DFT results

Within r²SCAN, the (100) facet of ErNiSn (space group Pnma, no. 62) (top layer Er, then NiSn) is found to have an outward displacement of the outermost Er atoms relative to the slab centre of -0.28 Å. The (10-11) facet of La6TaO12 (space group R-3, no. 148) (top layer O, then O and La) was studied in r²SCAN, where its outward displacement of the outermost O atoms relative to the slab centre equals 0.02 Å. The (0001) facet of Co3Ga4 (space group R-3m, no. 166) (top layer Ga, then Co) was studied in r²SCAN, where its outward displacement of the outermost Ga atoms relative to the slab centre equals -0.04 Å. Within r2SCAN+rVV10, the (001) facet of Ag(AsF6)2 (space group P-1, no. 2) (top layer F, then F and AsF) (remark: The electron affinity lies outside the usual range, so it may be wrong) is found to have an outward displacement of the outermost F atoms relative to the slab centre of 0.01 Å. Within r2SCAN+rVV10, the (10-2) facet of SbAs3Te6 (space group P21/m, no. 11) (top layer Te, then SbTe) is found to have an outward displacement of the outermost Te atoms relative to the slab centre of 0.03 Å. Within r²SCAN, the (001) surface of Be2Sn2AsP3 (space group C2) (ending in half a plane of As over Sn) is found to have an outward displacement of the outermost As atoms relative to the slab centre of -0.07 Å. Within r²SCAN, the (110) facet of cubic Laves phase LaIr2 (top layer a half layer of Ir, then LaIr) is found to have an outward displacement of the outermost Ir atoms relative to the slab centre of -0.24 Å. The (100) facet of Y4Si3 (space group I-43d, no. 220) (top layer a half layer of Si, then 2 Y) was studied in r²SCAN, where its outward displacement of the outermost Si atoms relative to the slab centre equals -0.19 Å. Within r²SCAN, the (001) facet of Y2MgFeC (space group P4/mmm, no. 123) (top layer a half layer of MgFe, then Y2C) is found to have an outward displacement of the outermost Mg atoms relative to the slab centre of 0.48 Å and an outward displacement of the outermost Fe atoms relative to the slab centre of -0.09 Å. The (10-17) facet of alpha-BBO (BaB2O4) (top layer O, then O (out of BO), B, BaO2, B (out of BO) and 2 O) was studied in r²SCAN, where its outward displacement of the outermost O atoms relative to the slab centre equals -0.07 Å. The (001) facet of MgSn2O3 (space group Pnma, no. 62) (top layer Sn, then O) was studied in r²SCAN, where its outward displacement of the outermost Sn atoms relative to the slab centre equals -0.20 Å. The (100) facet of ordered Mg0.6Hg0.4Se (space group I-4m2, no. 119) (top layer Mg3Hg2Se5, then Mg3Hg2Se5) was studied in r2SCAN+rVV10, where its outward displacement of the outermost Mg atoms relative to the slab centre equals -0.45 Å and its outward displacement of the outermost Hg atoms relative to the slab centre equals -0.55 Å.